Calculated properties

With HSE06-D3(BJ) on r2SCAN+rVV10 geometries, we obtain for one CH4 molecule on free-standing monolayer h-BN with a ten-atom hole (two fused rings) whose 8 rim atoms each carry one H (the relaxed defect's two sides differ, and one is called the upper, in its physisorption well on the way out below) a theoretical gap between the filled and empty levels at Γ (in a periodic sheet of 94 atoms) of 5.64 eV.